InGaAl₂P₄ [R3m], -3% (0001) biaxial strain, out-of-plane dimension fixed by DFT-PBEsol → avg. NN distance rNN 2.343 Å, minimum first-shell distance around Al 2.321 Å, distance from Al to its farthest first-shell neighbor 2.337 Å
AuCu₂AsS₄ [P4̄2m] by PET-MAD-S 1.6 (machine-learned potential) → V/N 19 Å3/atom
GeSSe [P-3m1] by DFT (LDA) → single-crystal elastic constant C33 33.53 GPa, single-crystal elastic constant C44 10.53 GPa, Voigt-Reuss-Hill Poisson ratio ν_VRH 0.284
GaBAs₂ [R3m] by SevenNet-0 (machine-learned potential) (remark: without LO-TO splitting) → highest Γ-point phonon frequency 534 1/cm
Mg₂HgZnS₄ [P4mm] by DFT-r2SCAN (remark: doubtful: it relaxed to a cell whose proportions differ from the given one's by over 8%; without LO-TO splitting) → highest Γ-point phonon frequency 327 1/cm
RuCuAl₄ [P4/mmm] by PET-OMat-S (machine-learned potential) → heat of formation -0.3 eV per atom
defect chalcopyrite HgGa2Se4 [I-4], +0.75% uniaxial strain along [001] by DFT-PBEsol (remark: doubtful) → static εr 13
selenium [Pmc2₁], external pressure of 1.5 GPa by PBE+D3(BJ) → D_calc 6.059 g/cm³, avg. NN distance rNN 2.587 Å, minimum distance from Se to any other atom 2.587 Å [measured: Se (grey, P3121) at ambient pressure: density 4810 kg/m³, or 4.81 g/cm³]